ScYPtGa (Amm2)
functional: r2SCAN+SOC
average volume per atom: 21.0 A^3/atom

La3AgO6 (P2/m, monoclinic)
functional: r2SCAN
static dielectric constant κ: 19.0

Cd6Se2TeS3 (P1, triclinic)
functional: r2SCAN
theoretical min. direct gap: 1.119 eV

RbCl2 (C2/m)
functional: PET-OMAD-S (machine-learned potential)
average volume per atom: 34.4 A^3/atom

MgPtPdSi (F-43m, cubic)
functional: HSE06
remark: without LO-TO splitting
maximum zone-center phonon frequency (no LO-TO splitting): 311 1/cm

TeSO6 (R-3, rhombohedral)
functional: GW (G0W0 from HSE06)
theoretical min. direct gap: 3.903 eV

In2Al5As7 (R3m, rhombohedral)
functional: HSE06
theoretical band gap: 1.73 eV

NiCu3Al2 (Cmmm, orthorhombic)
functional: r2SCAN
E_form: -0.27 eV per atom

ZrTaSnS6 (P3m1), at 2 GPa
functional: TM
density of electronic states g(E) within roughly 0.2 eV on either side of the Fermi level: 0.283 states/eV per atom

CuHg2BSe2S2 (Pmn2_1, orthorhombic)
functional: r2SCAN
average volume per atom: 21.0 A^3/atom

VRh (P4/mmm)
functional: LDA
lowest Γ-point phonon frequency excluding acoustic modes (imaginary reported as negative): 181.4 1/cm

TaNb5V4 (Amm2)
functional: PBEsol
density of electronic states g(E) within roughly 0.4 eV on either side of the Fermi level: 1.508 states/eV per atom
maximum zone-centre vibrational frequency of the computational cell: 237.9 1/cm
E_mix (ref. Ta3V2 and Nb3V2, both I4/mmm): 2.956 meV/atom